DFT results

formula, symmetry, theory, result
SrZrP2, R-3m, DFT-r2SCAN, plasma frequency ωp 1.72 eV; root-mean-square Fermi velocity 5.15 ×10⁵ m/s; λ × ρ0 86.6 ×10⁻¹⁶ Ω m²; minimum plasma frequency 1.50 eV; max. plasma freq. 1.83 eV; ρλ product along the best axis 78.5 ×10⁻¹⁶ Ω m²
ZnNa4TeO6, C2, DFT-r2SCAN, energy above hull (E_hull) 0.0 meV/atom; E_coh 3.79 eV/atom; D_calc 4.60 g/cm³; formation enthalpy with spin-orbit coupling -1.693 eV/atom